bond-breaking step RhCl(CO)₂* → Rh(CO)₂* + Cl* on hydrogen-precovered rhodium (111), 11.9 H nm⁻², 1.01 nm² cell / rev-vdW-DF2 (remark: this method missed its lab check on clean surfaces' barriers) / activation barrier relative to the adsorbed reactant: 0.33 eV / Ea,app (from the gas-phase reactant): -2.45 eV / change in apparent activation energy relative to the clean surface, both measured from the gas phase: 0.89 eV
F loss from Ta(NH)F₅* to give Ta(NH)F₄* and F* on the N-terminated (101̄1) facet of epsilon-TaN / rev-vdW-DF2 (remark: this method missed its lab check; the barrier may be far too high, as the path may not begin at the reactant's lowest pose) / activation barrier relative to the adsorbed reactant: 0.51 eV
reaction AlH2(EtCp)* → AlH2* + (EtCp)* on Al/Ir-terminated IrAl(110) / RPBE//rev-vdW-DF2 (remark: a bond is so stretched that an adsorbate may be little more than its pieces; a pose with a barely broken bond is lower; the path may rise further; only an estimate, as no saddle converged) / activation barrier relative to the adsorbed reactant: 0.04 eV
SiH₃SiH₂* → SiH₃* + SiH₂* step on the Si-terminated IrSi(011) surface, indexed with b < a < c / RPBE//rev-vdW-DF2 (remark: an adsorbate has partly split; further bonds break past the saddle) / activation barrier relative to the adsorbed reactant: 0.64 eV
reaction CCHC* → CHC* + C* on Ru(0001) precovered with 3.9 CO per nm², 1.02 nm² cell / r²SCAN+rVV10//rev-vdW-DF2 (remark: the same calculation in rev-vdW-DF2 missed its lab check on clean surfaces' barriers) / activation barrier relative to the adsorbed reactant: 1.00 eV / reverse activation energy relative to the separately adsorbed products: 1.28 eV / change in apparent activation energy relative to the clean surface, both measured from the gas phase: 0.22 eV
dissociation of adsorbed CH₃F into CH₃* and F* on Si-terminated t-MoSi₂(112) (tetragonal) / rev-vdW-DF2 (remark: this method missed its lab check; a structure isn't fully relaxed) / activation barrier relative to the adsorbed reactant: 0.50 eV / Ea,app (from the gas-phase reactant): 0.27 eV
the reaction C2H4* → 2 CH2* on Ni-terminated δ-Ni2Si(100) (axes b < a < c) / r²SCAN+rVV10//rev-vdW-DF2 (remark: the same calculation in rev-vdW-DF2 missed its lab check) / activation barrier relative to the adsorbed reactant: 1.72 eV / Ea,app (from the gas-phase reactant): 0.19 eV
dissociation of adsorbed SiH₃OH into SiH₂OH* and H* on Si-terminated t-WSi₂(112) (tetragonal) / RPBE//rev-vdW-DF2 / activation barrier relative to the adsorbed reactant: 0.39 eV / Ea,app (from the gas-phase reactant): 0.39 eV
decomposition of surface-bound Mo((CH₃)₃CN)(N(CH₃)₂) to adsorbed Mo(N(CH₃)₂) and (CH₃)₃CN fragments on the molybdenum (111) surface / RPBE//rev-vdW-DF2 / activation barrier relative to the adsorbed reactant: 1.35 eV
reaction Al(CH₃CH(CH₂)CH₃)Cl₂* → AlCl₂* + CH₃CH(CH₂)CH₃* on Al/Rh-terminated RhAl(110) / r²SCAN+rVV10//rev-vdW-DF2 (remark: the same calculation in rev-vdW-DF2 missed its lab check; an earlier saddle may be higher) / activation barrier relative to the adsorbed reactant: 0.33 eV / Ea,app (from the gas-phase reactant): -1.94 eV
splitting of chemisorbed SiBr₂CH₃ into adsorbed SiBrCH₃ and a bromine adatom on Si-terminated TaSi₂(101̄2) / optB88-vdW//rev-vdW-DF2 (remark: the same calculation in rev-vdW-DF2 missed its lab check) / activation barrier relative to the adsorbed reactant: 0.04 eV
the reaction BC* → B* + C* on Si-terminated CoSi2(111) / optB88-vdW//rev-vdW-DF2 (remark: the same calculation in rev-vdW-DF2 missed its lab check) / activation barrier relative to the adsorbed reactant: 1.65 eV
the reaction CH3CHCH* → CH3CCH* + H* on Si-terminated MnP-type RhSi(011) (axes b < a < c) / rev-vdW-DF2 (remark: this method missed its lab check) / activation barrier relative to the adsorbed reactant: 1.03 eV
reaction NiCp2* → Ni(cyclo[CCHCHCHCH])(Cp)* + H* on Ni/Si-terminated NiSi(111) precovered with 1.3 (Cp) per nm², 1.54 nm² cell / RPBE//rev-vdW-DF2 / activation barrier relative to the adsorbed reactant: 0.93 eV / change in apparent activation energy relative to the clean surface, both measured from the gas phase: 0.16 eV
the reaction SiH4* → SiH3* + H* on Si-terminated TiSi(210) (axes b < c < a) / optB88-vdW//rev-vdW-DF2 (remark: the same calculation in rev-vdW-DF2 missed its lab check) / activation barrier relative to the adsorbed reactant: 0.30 eV / Ea,app (from the gas-phase reactant): -0.74 eV
reaction Al(N(CH3)3)* → Al* + N(CH3)3* on Al-terminated γ-TiAl(110) / optB88-vdW//rev-vdW-DF2 (remark: the same calculation in rev-vdW-DF2 missed its lab check) / activation barrier relative to the adsorbed reactant: 0.83 eV
transfer of the cyclic ligand from Ru(cyclo[CH₂CHCHCHCHCH])* to the Al-terminated RuAl(100) surface, leaving a bare Ru adatom / optB88-vdW//rev-vdW-DF2 (remark: the same calculation in rev-vdW-DF2 missed its lab check; DFT didn't follow the whole path) / activation barrier relative to the adsorbed reactant: 2.06 eV
the reaction AlH(CH3)2* → AlH(CH3)* + CH3* on Al-terminated θ-CuAl2(001) precovered with 2.2 acac per nm², 1.83 nm² cell, acac: acetylacetonate / r²SCAN+rVV10//rev-vdW-DF2 (remark: the same calculation in rev-vdW-DF2 missed its lab check on clean surfaces' barriers; the surface itself rearranges; the layer rearranges into a lower form than its reference; the layer has a lower arrangement that the search missed; counts from the reactant's rearranged layer) / activation barrier relative to the adsorbed reactant: 0.06 eV
splitting of chemisorbed CH₃N into adsorbed CH₂N and a hydrogen adatom on Si-terminated NiSi₂(111) / r²SCAN+rVV10//rev-vdW-DF2 (remark: the same calculation in rev-vdW-DF2 missed its lab check) / activation barrier relative to the adsorbed reactant: 0.43 eV
loss of one H atom from adsorbed CH₃CH₂O to the Cu(111) surface, leaving CH₃CHO* and H* / optB88-vdW//rev-vdW-DF2 (remark: the same calculation in rev-vdW-DF2 missed its lab check) / activation barrier relative to the adsorbed reactant: 1.22 eV
loss of one H atom from adsorbed CH₃NC(CH₃)NCH to the Ni(111) surface, leaving CH₃NC(CH₃)NC* and H* / optB88-vdW//rev-vdW-DF2 (remark: the same calculation in rev-vdW-DF2 missed its lab check) / activation barrier relative to the adsorbed reactant: 0.50 eV
reaction Ir(CH2CHCHCH2)(Cp)* → Ir(CH2CHCCH2)(Cp)* + H* on Ir(111) / r²SCAN+rVV10//rev-vdW-DF2 (remark: the same calculation in rev-vdW-DF2 missed its lab check) / activation barrier relative to the adsorbed reactant: 0.29 eV / Ea,app (from the gas-phase reactant): -1.04 eV
loss of one I atom from adsorbed Al(CH₂CHCH₂)I to the Al/Co-terminated CoAl(110) surface, leaving Al(CH₂CHCH₂)* and I* / optB88-vdW//rev-vdW-DF2 (remark: the same calculation in rev-vdW-DF2 missed its lab check) / activation barrier relative to the adsorbed reactant: 0.09 eV
BO* + * → B* + O* on Al/Ni-terminated NiAl(110), with * a surface site / r²SCAN+rVV10//rev-vdW-DF2 (remark: the same calculation in rev-vdW-DF2 missed its lab check; the barrier may be too low, as DFT didn't follow the whole path) / activation barrier relative to the adsorbed reactant: 1.41 eV